Q: What does scalar-relativistic Hartree-Fock give for an isolated Ca⁰–Te⁰ atom pair (lowest electronic state found, spin-unrestricted) (remark: unlike r2SCAN's)?
A: The net number of unpaired spins (0.5 Å apart) is 4.

Task: estimate the scalar-relativistic Hartree-Fock result for an isolated Zr⁰–Cd⁰ atom pair (lowest electronic state found, spin-unrestricted) (remark: unlike r2SCAN's).
Answer: net number of unpaired spins (0.4 Å apart) 4 and net number of unpaired spins (0.45 Å apart) 4

Task: estimate the scalar-relativistic ωB97M-V result for an isolated pair of neutral C and Na atoms (lowest electronic state found, spin-unrestricted) (remark: unlike r2SCAN's).
Answer: net number of unpaired spins (1.4 Å apart) 1

Task: estimate the scalar-relativistic r2SCAN result for an isolated As⁰–Ag⁰ atom pair (lowest electronic state found, spin-unrestricted) (remark: the basis may hold a barely bound electron too tightly; spin-contaminated, so the true ground state's may differ).
Answer: net number of unpaired spins (0.35 Å apart) 0.00

Task: estimate the scalar-relativistic r2SCAN result for an isolated Br⁰–Ta⁰ atom pair (lowest electronic state found, spin-unrestricted).
Answer: net number of unpaired spins (2.2 Å apart) 4

Task: estimate the scalar-relativistic Hartree-Fock result for an isolated pair of neutral Cr and Sr atoms (lowest electronic state found, spin-unrestricted) (remark: unlike r2SCAN's).
Answer: net number of unpaired spins (0.5 Å apart) 2, net number of unpaired spins (1.2 Å apart) 2, net number of unpaired spins (1.3 Å apart) 4, net number of unpaired spins (1.4 Å apart) 4, net number of unpaired spins (1.5 Å apart) 4 and net number of unpaired spins (1.6 Å apart) 6

Q: What does scalar-relativistic Hartree-Fock give for an isolated neutral La–La atom pair (lowest electronic state found, spin-unrestricted) (remark: unlike r2SCAN's)?
A: The net number of unpaired spins (1.2 Å apart) is 2, the net number of unpaired spins (1.3 Å apart) is 4 and the net number of unpaired spins (2.4 Å apart) is 6.

Task: estimate the scalar-relativistic r2SCAN result for an isolated Si⁰–S⁰ atom pair (lowest electronic state found, spin-unrestricted).
Answer: net number of unpaired spins (0.4 Å apart) 2, net number of unpaired spins (0.45 Å apart) 2, net number of unpaired spins (0.5 Å apart) 2, net number of unpaired spins (0.6 Å apart) 0.00, net number of unpaired spins (0.7 Å apart) 0.00 and net number of unpaired spins (0.8 Å apart) 0.00

Q: What does scalar-relativistic r2SCAN give for an isolated pair of neutral P and K atoms (lowest electronic state found, spin-unrestricted)?
A: The net number of unpaired spins (1.6 Å apart) is 0.00, the net number of unpaired spins (1.8 Å apart) is 0.00, the net number of unpaired spins (2 Å apart) is 0.00, the net number of unpaired spins (2.2 Å apart) is 2, the net number of unpaired spins (2.4 Å apart) is 2 and the net number of unpaired spins (2.6 Å apart) is 2.

Task: estimate the scalar-relativistic r2SCAN result for an isolated Y⁰–La⁰ atom pair (lowest electronic state found, spin-unrestricted).
Answer: net number of unpaired spins (2.4 Å apart) 0.00

Task: estimate the scalar-relativistic r2SCAN result for an isolated pair of neutral Si and Hf atoms (lowest electronic state found, spin-unrestricted) (remark: spin-contaminated, so the true ground state's may differ).
Answer: net number of unpaired spins (1.4 Å apart) 0.00, net number of unpaired spins (1.5 Å apart) 0.00, net number of unpaired spins (1.8 Å apart) 0.00 and net number of unpaired spins (2 Å apart) 0.00

Q: What does scalar-relativistic r2SCAN give for an isolated Si⁰–Rh⁰ atom pair (lowest electronic state found, spin-unrestricted)?
A: The net number of unpaired spins (1.1 Å apart) is 1, the net number of unpaired spins (1.2 Å apart) is 1, the net number of unpaired spins (1.3 Å apart) is 1, the net number of unpaired spins (1.4 Å apart) is 1, the net number of unpaired spins (1.5 Å apart) is 1 and the net number of unpaired spins (1.6 Å apart) is 1.

Task: estimate the scalar-relativistic LDA result for an isolated pair of neutral C and Te atoms (lowest electronic state found, spin-unrestricted) (remark: unlike r2SCAN's).
Answer: net number of unpaired spins (1 Å apart) 0.00

Task: estimate the scalar-relativistic CCSD(T) result for an isolated pair of neutral Mn and Pt atoms (lowest electronic state found, spin-unrestricted) (remark: unlike r2SCAN's).
Answer: net number of unpaired spins (1.4 Å apart) 1

Q: What does scalar-relativistic MP2 give for an isolated pair of neutral K and Cu atoms (lowest electronic state found, spin-unrestricted) (remark: unlike r2SCAN's)?
A: The net number of unpaired spins (0.6 Å apart) is 0.00.

Q: What does scalar-relativistic r2SCAN give for an isolated Zr⁰–Lu⁰ atom pair (lowest electronic state found, spin-unrestricted)?
A: The net number of unpaired spins (1.4 Å apart) is 3, the net number of unpaired spins (1.5 Å apart) is 3, the net number of unpaired spins (1.6 Å apart) is 3, the net number of unpaired spins (1.8 Å apart) is 1, the net number of unpaired spins (2 Å apart) is 1 and the net number of unpaired spins (2.2 Å apart) is 3.

Q: What does scalar-relativistic r2SCAN give for an isolated Ru⁰–Xe⁰ atom pair (lowest electronic state found, spin-unrestricted) (remark: spin-contaminated, so the true ground state's may differ)?
A: The net number of unpaired spins (0.5 Å apart) is 0.00 and the net number of unpaired spins (0.7 Å apart) is 0.00.

Q: What does scalar-relativistic r2SCAN give for an isolated Si⁰–Ir⁰ atom pair (lowest electronic state found, spin-unrestricted)?
A: The net number of unpaired spins (0.6 Å apart) is 3, the net number of unpaired spins (0.7 Å apart) is 3, the net number of unpaired spins (0.8 Å apart) is 3, the net number of unpaired spins (0.9 Å apart) is 3, the net number of unpaired spins (1 Å apart) is 1 and the net number of unpaired spins (1.1 Å apart) is 1.

Q: What does scalar-relativistic LDA give for an isolated pair of neutral H and Ca atoms (lowest electronic state found, spin-unrestricted) (remark: unlike r2SCAN's)?
A: The net number of unpaired spins (0.125 Å apart) is 1.

Q: What does scalar-relativistic r2SCAN give for an isolated Ar⁰–Os⁰ atom pair (lowest electronic state found, spin-unrestricted)?
A: The net number of unpaired spins (2.2 Å apart) is 4, the net number of unpaired spins (2.4 Å apart) is 4, the net number of unpaired spins (2.6 Å apart) is 4, the net number of unpaired spins (2.8 Å apart) is 4, the net number of unpaired spins (3 Å apart) is 4 and the net number of unpaired spins (3.25 Å apart) is 4.

Q: What does scalar-relativistic MP2 give for an isolated Cr⁰–W⁰ atom pair (lowest electronic state found, spin-unrestricted) (remark: less sure, as one determinant describes the pair poorly; unlike r2SCAN's)?
A: The net number of unpaired spins (1.8 Å apart) is 2.

Task: estimate the scalar-relativistic r2SCAN result for an isolated He⁰–Xe⁰ atom pair (lowest electronic state found, spin-unrestricted).
Answer: net number of unpaired spins (0.125 Å apart) 2, net number of unpaired spins (0.15 Å apart) 2, net number of unpaired spins (0.25 Å apart) 0.00, net number of unpaired spins (0.3 Å apart) 0.00, net number of unpaired spins (0.35 Å apart) 0.00 and net number of unpaired spins (0.6 Å apart) 0.00

Q: What does scalar-relativistic MP2 give for an isolated Ru⁰–Rh⁰ atom pair (lowest electronic state found, spin-unrestricted) (remark: less sure, as one determinant describes the pair poorly; unlike r2SCAN's)?
A: The net number of unpaired spins (1.8 Å apart) is 1.

Task: estimate the scalar-relativistic Hartree-Fock result for an isolated B⁰–Pd⁰ atom pair (lowest electronic state found, spin-unrestricted) (remark: unlike r2SCAN's).
Answer: net number of unpaired spins (0.2 Å apart) 3 and net number of unpaired spins (0.7 Å apart) 3

Q: What does scalar-relativistic PBE0 give for an isolated pair of neutral Cl and Ba atoms (lowest electronic state found, spin-unrestricted) (remark: unlike r2SCAN's)?
A: The net number of unpaired spins (1.3 Å apart) is 1.

Task: estimate the scalar-relativistic MP2 result for an isolated pair of neutral Ba and Ta atoms (lowest electronic state found, spin-unrestricted) (remark: unlike r2SCAN's).
Answer: net number of unpaired spins (1.3 Å apart) 1 and net number of unpaired spins (1.8 Å apart) 1

Task: estimate the scalar-relativistic r2SCAN result for an isolated pair of neutral Ba and La atoms (lowest electronic state found, spin-unrestricted).
Answer: net number of unpaired spins (0.35 Å apart) 3, net number of unpaired spins (0.4 Å apart) 3, net number of unpaired spins (0.45 Å apart) 1, net number of unpaired spins (0.5 Å apart) 1, net number of unpaired spins (0.6 Å apart) 1 and net number of unpaired spins (0.7 Å apart) 1

Q: What does scalar-relativistic r2SCAN give for an isolated Co⁰–Ag⁰ atom pair (lowest electronic state found, spin-unrestricted)?
A: The net number of unpaired spins (0.8 Å apart) is 0.00, the net number of unpaired spins (0.9 Å apart) is 0.00, the net number of unpaired spins (1.2 Å apart) is 2, the net number of unpaired spins (1.3 Å apart) is 2, the net number of unpaired spins (1.4 Å apart) is 2 and the net number of unpaired spins (1.5 Å apart) is 2.

Q: What does scalar-relativistic PBE0 give for an isolated pair of neutral Ne and Hf atoms (lowest electronic state found, spin-unrestricted) (remark: unlike r2SCAN's)?
A: The net number of unpaired spins (0.9 Å apart) is 2, the net number of unpaired spins (1 Å apart) is 2, the net number of unpaired spins (1.1 Å apart) is 2, the net number of unpaired spins (1.2 Å apart) is 2, the net number of unpaired spins (1.3 Å apart) is 2 and the net number of unpaired spins (1.4 Å apart) is 2.

Task: estimate the scalar-relativistic PBE0 result for an isolated Zr⁰–Ru⁰ atom pair (lowest electronic state found, spin-unrestricted) (remark: unlike r2SCAN's).
Answer: net number of unpaired spins (0.5 Å apart) 0.00 and net number of unpaired spins (0.7 Å apart) 0.00

Task: estimate the scalar-relativistic MP2 result for an isolated pair of neutral O and Ne atoms (lowest electronic state found, spin-unrestricted) (remark: unlike r2SCAN's).
Answer: net number of unpaired spins (0.2 Å apart) 0.00 and net number of unpaired spins (0.45 Å apart) 2

Task: estimate the scalar-relativistic MP2 result for an isolated Co⁰–Ru⁰ atom pair (lowest electronic state found, spin-unrestricted) (remark: unlike r2SCAN's).
Answer: net number of unpaired spins (0.6 Å apart) 1 and net number of unpaired spins (1.5 Å apart) 1